Simulation summary

Within optB86b-vdW on r²SCAN geometries, a Mn_Ti center in tetragonal titanium trialuminide [I4/mmm] (element-rich limits at μi = μi(pure element) or where a vacancy formation energy reaches zero, other compounds neglected) (remark: not checked against measurements) is found to have a solution energy (Ti-rich, Mn from bulk Mn) of 1.11 eV and a solution energy (Al-rich, Mn from bulk Mn) of -0.49 eV. Within PBEsol on r²SCAN geometries, a Pt_N center in cubic titanium mononitride [Fm3̄m] (element-rich limits at μi = μi(pure element) or where a vacancy formation energy reaches zero, other compounds neglected) (remark: not checked against measurements) is found to have a solution energy (Ti-rich, Pt from bulk Pt) of 4.33 eV and a solution energy (N-rich, Pt from bulk Pt) of 6.87 eV. One CO molecule in amorphous Si-O-C network in which 9% of the atoms are C and none are H (model stoichiometry Si₄₂C₁₀O₆₄) (lowest-energy interstitial site of one cell, centre 3.23 Å from the nearest pristine host atom, shortest contact with the host C···O 3.12 Å) was studied in r²SCAN+rVV10 (remark: not checked against measurements; the glass is a bond-switching model; for the intact gas, which may also react with the glass), where its solution energy (from the free gas, negative if bound) equals -0.34 eV and its zero-point correction to the solution energy equals 0.02 eV. A Coᵢ center in tetragonal tungsten silicide [I4/mmm] was studied in optB86b-vdW on r²SCAN geometries (remark: not checked against measurements; may not be converged with the cell's size; the lone guest isn't fully relaxed), where its solution energy (against bulk Co) equals 1.79 eV. One CO2 molecule in hydrogenated a-Si containing 10 atomic percent hydrogen (represented by H₁₂Si₁₀₈) (lowest-energy interstitial site of one cell, centre 2.36 Å from the nearest pristine host atom, shortest contact with the host O···H 2.32 Å) was studied in rev-vdW-DF2 on r²SCAN+rVV10 geometries (remark: not checked against measurements; a learned potential made the glass; for the intact gas, which may also react with the glass), where its solution energy (from the free gas, negative if bound) equals -0.21 eV. Br bound to the Ni vacancy in cubic nickel monoaluminide [Pm3̄m] (Br neighboring 8 Al and 6 Ni, vacancy creation included, reference states: Br₂(g) for added Br, elemental nickel for removed Ni) was studied in r²SCAN+rVV10 on rescaled r²SCAN geometries (remark: not checked against measurements), where its solution energy (without zero-point energy) equals 4.84 eV and its solution energy (with zero-point energy from r2SCAN) equals 4.85 eV. Within r²SCAN on r²SCAN+rVV10 geometries, one HCl molecule in FSG (SiOF) with 7 at.% F (modeled as Si₃₆F₈O₆₈) (lowest-energy interstitial site of one cell, centre 2.9 Å from the nearest pristine host atom, shortest contact with the host H···F 2.32 Å) (remark: not checked against measurements; the glass is a bond-switching model) is found to have a solution energy (from the free gas, negative if bound) of -0.16 eV. Al on Ta's site in TaN [P-6m2] (rich limits set by the pure elements or spontaneous vacancies, ignoring other compounds) was studied in r2SCAN (remark: not checked against measurements), where its solution energy (Ta-rich, Al from bulk Al) equals 2.70 eV and its solution energy (N-rich, Al from bulk Al) equals 0.05 eV. One HCl molecule in organosilicate glass (SiCOH) with CH3/Si = 1 (Si₂₂C₂₂O₃₃H₆₆ model) (lowest-energy interstitial site of one cell, centre 1.41 Å from the nearest pristine host atom, shortest contact with the host H···O 1.78 Å) was studied in r²SCAN+rVV10 (remark: not checked against measurements; the glass is a bond-switching model), where its solution energy (from the free gas, negative if bound) equals -0.45 eV and its zero-point correction to the solution energy equals 0.06 eV. Within rev-vdW-DF2 on r²SCAN+rVV10 geometries, one Ar atom in Si₂₇C₁₈O₄₅H₅₄ model of porous organosilicate glass (SiCOH) with two methyls for every three silicon atoms (lowest-energy interstitial site of one cell, centre 2.85 Å from the nearest pristine host atom, shortest contact with the host Ar···H 2.89 Å) (remark: not checked against measurements; the glass is a bond-switching model) is found to have a solution energy (from the free gas, negative if bound) of -0.16 eV. Within optB86b-vdW on r²SCAN geometries, a Siᵢ center in trigonal niobium subnitride [P3̄1m] (remark: not checked against measurements; a lower, disordered structure isn't counted; it pushes an atom of N off its site) is found to have a solution energy (against bulk Si) of 3.24 eV. Within rev-vdW-DF2 on r²SCAN+rVV10 geometries, one CO molecule in low-k organosilicate glass (SiCOH) with a 1:3 CH3:Si ratio (Si₃₀C₁₀O₅₅H₃₀ supercell) (lowest-energy interstitial site of one cell, centre 3.34 Å from the nearest pristine host atom, shortest contact with the host C···H 2.93 Å) (remark: not checked against measurements; the glass is a bond-switching model) is found to have a solution energy (from the free gas, negative if bound) of -0.27 eV. Within PBEsol on r²SCAN geometries, Ni on Ta's site in Ta4N3 [I4/mmm] (an ordered alloy, the lowest of the inequivalent sites, rich limits set by the pure elements or spontaneous vacancies, ignoring other compounds) (remark: not checked against measurements) is found to have a solution energy (Ta-rich, Ni from bulk Ni) of 1.54 eV and a solution energy (N-rich, Ni from bulk Ni) of 0.54 eV. an excess Ge atom in non-crystalline SiO₂ (q = +2, midgap Fermi level, mean over the most stable site in each supercell) was studied in r2SCAN (remark: not checked against measurements; a learned potential made the glass), where its solution energy (against bulk Ge) equals 3.87 eV and its solution energy (against a free Ge atom) equals -0.01 eV. Within PBEsol on r²SCAN geometries, a Zn_W center in cubic tungsten mononitride [Pm3̄m] (remark: not checked against measurements) is found to have a solution energy (against bulk Zn and bulk W) of 2.85 eV. One NO molecule in densified amorphous SiO2 (at one cell's lowest site, centred 2.51 Å from the nearest atom of the undisturbed glass, closest contact N to O 2.57 Å) was studied in rev-vdW-DF2 on r²SCAN+rVV10 geometries (remark: not checked against measurements; the glass is a bond-switching model; the search can miss sites where the gas takes an electron or reacts), where its solution energy (from the free gas, negative if bound) equals 0.17 eV.